According to r2SCAN+rVV10, CHCl3 in Pnma has a computed VBM–CBM gap of 4.99 eV.